DFT results

compound; system; theory; remark; length of the shortest magnesium–oxygen bond [Å]; d_max(Mg–O) [Å]
bare MgO(100); "surface Mg atom (bonded to 5 O; 2.2 Å below the adsorbate-free surface's top heavy atom) beside intact adsorbed ZrCl4, coverage 0.71 per nm²"; r2SCAN+rVV10; a bond of the surface opens; 2.04; 2.07